Simulation summary

compound	space group	method	result
C4H12Cu3N20	P-1, No. 2	r2SCAN+rVV10	mean Bader atomic volume of copper 9.8 Å3; mean Bader atomic volume of carbon 8.0 Å3; mean Bader atomic volume of nitrogen 13.0 Å3; mean Bader atomic volume of hydrogen 5.7 Å3
Fr2CuInCl6	Fm-3m, No. 225	r2SCAN+rVV10	mean Bader atomic volume of francium 37.2 Å3; mean Bader atomic volume of copper 12.3 Å3; mean Bader atomic volume of indium 14.3 Å3; mean Bader atomic volume of chlorine 27.6 Å3
TlMnPuBr6	P-31c, No. 163	r2SCAN+U	mean Bader atomic volume of thallium 34.6 Å3; mean Bader atomic volume of manganese 12.5 Å3; mean Bader atomic volume of plutonium 21.7 Å3; mean Bader atomic volume of bromine 40.9 Å3
Mg4Pd3Ga	P4/mmm, No. 123	r²SCAN	mean Bader atomic volume of magnesium 5.7 Å3; mean Bader atomic volume of palladium 26.8 Å3; mean Bader atomic volume of gallium 27.3 Å3
Nb5Ge	Cmmm	r²SCAN	mean Bader atomic volume of niobium 17.1 Å3; mean Bader atomic volume of germanium 19.6 Å3
Nb5B2Sb	I4/mcm, No. 140	r²SCAN	mean Bader atomic volume of niobium 15.1 Å3; mean Bader atomic volume of boron 11.7 Å3; mean Bader atomic volume of antimony 23.5 Å3
RuRhPt2	I-4m2, No. 119	r²SCAN	mean Bader atomic volume of ruthenium 13.2 Å3; mean Bader atomic volume of rhodium 13.4 Å3; mean Bader atomic volume of platinum 15.5 Å3
Li3V2O2(PO4)2	P-1, No. 2	r2SCAN+U	mean Bader atomic volume of lithium 3.0 Å3; mean Bader atomic volume of vanadium 7.4 Å3; mean Bader atomic volume of phosphorus 2.7 Å3; mean Bader atomic volume of oxygen 14.0 Å3
BaIn2Br6	R3, No. 146	r2SCAN+rVV10	mean Bader atomic volume of barium 29.2 Å3; mean Bader atomic volume of indium 22.7 Å3; mean Bader atomic volume of bromine 35.1 Å3
MoFe2	Fd-3m	r²SCAN	mean Bader atomic volume of molybdenum 15.7 Å3; mean Bader atomic volume of iron 11.6 Å3
PdRhTeO6	P-31c, No. 163	r²SCAN	mean Bader atomic volume of palladium 13.4 Å3; mean Bader atomic volume of rhodium 11.1 Å3; mean Bader atomic volume of tellurium 8.9 Å3; mean Bader atomic volume of oxygen 11.4 Å3
BaSrMgSbP	Cmc21	r2SCAN+rVV10	mean Bader atomic volume of barium 31.4 Å3; mean Bader atomic volume of strontium 20.7 Å3; mean Bader atomic volume of magnesium 7.8 Å3; mean Bader atomic volume of antimony 53.8 Å3; mean Bader atomic volume of phosphorus 46.2 Å3
Ba3In2Ga4	P3m1	r²SCAN	mean Bader atomic volume of barium 30.6 Å3; mean Bader atomic volume of indium 34.7 Å3; mean Bader atomic volume of gallium 30.6 Å3
La4PdAl	P21/m	r²SCAN	mean Bader atomic volume of lanthanum 27.5 Å3; mean Bader atomic volume of palladium 33.0 Å3; mean Bader atomic volume of aluminum 33.9 Å3
FePd6Bi	P4/mmm, No. 123	r²SCAN	mean Bader atomic volume of iron 11.0 Å3; mean Bader atomic volume of palladium 16.2 Å3; mean Bader atomic volume of bismuth 18.5 Å3
Pt7SnSb2	I4/mmm, No. 139	r²SCAN	mean Bader atomic volume of platinum 19.2 Å3; mean Bader atomic volume of tin 13.6 Å3; mean Bader atomic volume of antimony 16.8 Å3
SrScMg4	F-43m	r²SCAN	mean Bader atomic volume of strontium 22.4 Å3; mean Bader atomic volume of scandium 23.6 Å3; mean Bader atomic volume of magnesium 27.2 Å3
Cu2Ta3S6	Cmc2_1, No. 36	r²SCAN	mean Bader atomic volume of copper 13.4 Å3; mean Bader atomic volume of tantalum 13.2 Å3; mean Bader atomic volume of sulfur 20.7 Å3
CaCoIr2Ga4	R-3m, No. 166	r²SCAN	mean Bader atomic volume of calcium 14.2 Å3; mean Bader atomic volume of cobalt 11.3 Å3; mean Bader atomic volume of iridium 24.0 Å3; mean Bader atomic volume of gallium 14.6 Å3
Cs4CeF7	C2/m, No. 12	r2SCAN+U	mean Bader atomic volume of cesium 36.7 Å3; mean Bader atomic volume of cerium 18.3 Å3; mean Bader atomic volume of fluorine 18.7 Å3
zirconium(III) bromide	P6_3/mcm, No. 193	r2SCAN+rVV10	mean Bader atomic volume of zirconium 13.9 Å3; mean Bader atomic volume of bromine 36.0 Å3
Li3Cr2HfS6	C2/m, No. 12	r²SCAN	mean Bader atomic volume of lithium 3.6 Å3; mean Bader atomic volume of chromium 10.3 Å3; mean Bader atomic volume of hafnium 11.9 Å3; mean Bader atomic volume of sulfur 26.4 Å3
In5Sn2	C2/m, No. 12	r²SCAN	mean Bader atomic volume of indium 26.1 Å3; mean Bader atomic volume of tin 29.0 Å3
Mg2ZnAs2	Ibam, No. 72	r²SCAN	mean Bader atomic volume of magnesium 6.7 Å3; mean Bader atomic volume of zinc 14.7 Å3; mean Bader atomic volume of arsenic 35.3 Å3